Calculated properties

Crystal; Space group; Functional; net spin moment [μ_B/atom]
La₃NiCu; C2/m; r2SCAN meta-GGA; 0.2
Sc₃Rh₂Si₂; Pbcm; r2SCAN meta-GGA; 0.1